Simulation summary

| Formula | Space group | System | Functional | Remark | Result |
|---|---|---|---|---|---|
| PdAu | Pm-3m | - | DFT (PBEsol) | - | DOS within ~0.2 eV of EF 0.647 states/eV per atom; average band velocity magnitude at EF 4.707 10⁵ m/s; Voigt–Reuss–Hill shear modulus 37.86 GPa; Young's modulus (Voigt–Reuss–Hill average) 106.3 GPa; elastic stiffness c11 192.5 GPa; elastic stiffness c12 181.2 GPa |
| gallium aluminum phosphide GaAl₄P₅ | I-4m2, no. 119 | - | GFN1-xTB (tight binding) | - | V/N 21.6 Å^3/atom |
| PtPdSi2 | Pmc21 | - | PET-OMat-S (machine-learned potential) | - | lowest zone-centre optic mode frequency (negative when imaginary) 36.57 cm-1 |
| magnesium bismuth selenide MgBi₂Se₄ | - | free-standing 2D crystal, lattice parameters set to MgIn₂Se₄ values | DFT (PBE) | - | calculated minimum direct band gap 0.911 eV |
| VSSe | - | sheet | hybrid DFT (HSE06) | doubtful: the run may have ended in a false, metastable or unconverged electronic or spin state | magnetic moment per atom 0.36 μB per atom |
| PbSrZr2O6 | P4/mmm | on the lattice of BaSrZr2O6 | DFT (PBEsol) | doubtful | hole effective mass mh* harmonically averaged over directions 1.506 m_0 |
| niobium platinum selenide NbPtSe₄ | P2₁/m, no. 11 | - | DFT-LDA | - | V/N 20.7 Å^3/atom |
| Sn₂S₃Se | Cm, no. 8 | Cm atomic arrangement with 33% mixed pairs | HSE06+D3(BJ) | - | calculated E_gap 1.33 eV |